First-principles data

| formula | system | theory | remark | E_diss at 0 K [eV] |
|---|---|---|---|---|
| gas-phase dissociation Mo(NtBu)2Me2⁻ → Mo(NtBu)Me2⁻ + NtBu | - | ωB97M-V//ωB97X-D3(BJ) | not checked against measurements; a ground state's spin is unsure | 5.07 |
| gas-phase reaction ZrF2Cl2⁻ → ZrFCl2⁻ + F | - | ωB97M-V//ωB97X-D3(BJ) | not checked against measurements; a ground state's spin is unsure | 6.44 |
| formation of ScH(OH)⁺ by gas-phase elimination of atomic H from the rearranged molecular ion ScH2(OH)⁺ | - | ωB97M-V//ωB97X-D3(BJ) | not checked against measurements | 2.20 |
| breakup of free C4H2⁺ into the CH⁺ fragment ion and its neutral partner CHCC | parent molecule: butadiyne | ωB97M-V//ωB97X-D3(BJ) | not checked against measurements | 9.44 |
| gas-phase dissociation BEt2Cl⁺ → BEt2⁺ + Cl | - | ωB97M-V//ωB97X-D3(BJ) | not checked against measurements | 1.52 |
| the gas-phase dissociation InMe(O2CH)⁺ → In(O2CH)⁺ + CH3 | - | ωB97M-V//ωB97X-D3(BJ) | not checked against measurements | 3.10 |
| gas-phase reaction LaBr2(NH2)⁻ → LaBr(NH2)⁻ + Br | - | ωB97M-V//ωB97X-D3(BJ) | not checked against measurements | 4.76 |
| the gas-phase dissociation Pt(CO)2⁺ → Pt(CO)⁺ + CO | - | ωB97M-V//ωB97X-D3(BJ) | not checked against measurements; unsure, as CCSD(T) disagrees | 2.14 |
| gas-phase reaction SiH2(NSi2H6)⁻ → SiH(NSi2H6)⁻ + H | - | ωB97M-V//ωB97X-D3(BJ) | not checked against measurements | 3.29 |
| the gas-phase dissociation TaCl4(NH2)⁺ → TaCl3(NH2) + Cl⁺ | - | ωB97M-V//ωB97X-D3(BJ) | not checked against measurements | 7.30 |
| gas-phase dissociation BCl2(NMe2)⁻ → BCl2⁻ + NMe2 | - | ωB97M-V//ωB97X-D3(BJ) | not checked against measurements; the ion is at best metastable; a dipole-bound anion wouldn't show in this basis | 3.30 |
| gas-phase dissociation Si(GeH3)(OMe)3⁺ → Si(OMe)3 + GeH3⁺ | - | ωB97M-V//ωB97X-D3(BJ) | not checked against measurements | 2.73 |
| the gas-phase dissociation CoCl3⁺ (rearranged) → CoCl2 + Cl⁺ | - | ωB97M-V//ωB97X-D3(BJ) | not checked against measurements | 4.04 |
| gas-phase dissociation MoCpH(CO)3⁺ → MoCp(CO)3⁺ + H | - | ωB97M-V//ωB97X-D3(BJ) | not checked against measurements | 2.56 |
| formation of ZrH2F⁺ by gas-phase elimination of atomic F from the rearranged molecular ion ZrH2F2⁺ | - | ωB97M-V//ωB97X-D3(BJ) | not checked against measurements | 5.79 |
| gas-phase dissociation HfCl3(OMe)⁺ → HfCl2(OMe) + Cl⁺ | - | ωB97M-V//ωB97X-D3(BJ) | not checked against measurements | 7.68 |
| gas-phase dissociation ZrCp2Cl⁺ → ZrCpCl + Cp⁺ | - | ωB97M-V//ωB97X-D3(BJ) | not checked against measurements | 6.77 |
| reaction SiBrI⁺(g) → SiI(g) + Br⁺(g) | - | ωB97M-V//ωB97X-D3(BJ) | not checked against measurements | 6.34 |
| B(GeH3)Cl2⁻(g) → BCl2(g) + GeH3⁻(g) | - | ωB97M-V//ωB97X-D3(BJ) | not checked against measurements | 2.55 |
| gas-phase reaction ZrCl(OH)3⁻ → Zr(OH)3 + Cl⁻ | - | ωB97M-V//ωB97X-D3(BJ) | not checked against measurements; the ion is at best metastable; a dipole-bound anion wouldn't show in this basis | 1.54 |
| the gas-phase dissociation MnBr(CO)⁻ → Mn(CO)⁻ + Br | - | ωB97M-V//ωB97X-D3(BJ) | not checked against measurements; spin-contaminated; the ion may have a lower form | 4.27 |
| the gas-phase dissociation Mg(OH)(OEt)⁺ → Mg(OEt)⁺ + OH | - | ωB97M-V//ωB97X-D3(BJ) | not checked against measurements | 2.87 |
| gas-phase dissociation SnCl3(OtBu)⁺ → SnCl3 + OtBu⁺ (rearranged) | - | ωB97M-V//ωB97X-D3(BJ) | not checked against measurements; the ion is at best metastable | -0.47 |
| gas-phase dissociation ZnMe(dmae)⁺ (rearranged) → Zn(dmae) + CH3⁺ | dmae: 2-dimethylaminoethoxo | ωB97M-V//ωB97X-D3(BJ) | not checked against measurements | 5.29 |